Simulation summary

Cu$_{2}$FeSe$_{4}$Si (space group Fmm2), neutral V$_{Si}$ defect, 32-atom cell
functional: DFT-PBEsol
remark: doubtful: the moment doesn't fit the electron count, so bands are partly filled on this k-mesh
computed E$_{gap}$ (HOMO-LUMO): 0.000 eV